Simulation summary

Li-Rh-Al compound Li₃RhAl₂ [#164]
functional: DFT (r2SCAN)
formation energy: -0.5 eV per atom

lanthanum indium iodide (La₃InI₃) [#221]
functional: r²SCAN+rVV10
computed band gap: 0.0 eV

lithium silicofluoride (Li₂SiF₆) [#149]
functional: hybrid DFT (HSE06)
computed band gap: 10.9 eV

NdZn2 [Imma]
functional: PBEsol, harmonic
mean force constant of Zn by PBEsol: 73 N/m

grumiplucite (HgBi₂S₄)
functional: r²SCAN+D4
formation energy: -0.4 eV per atom

AgIBr [Cm]
functional: DFT (LDA)
magnetic moment: 0.0 μB per atom

PbGe₃Se₄ [#6]
functional: optB86b-vdW
density: 6.24 g/cm³
energy above competing phases: 28 meV/atom

ordered Hf₀.₂₅Zr₀.₇₅Fe₂ [#160]
functional: DFT (r2SCAN)
density: 8.40 g/cm³
energy above competing phases: 1 meV/atom
cohesive energy: 5.28 eV/atom
states at Fermi level: 0.55 per eV per atom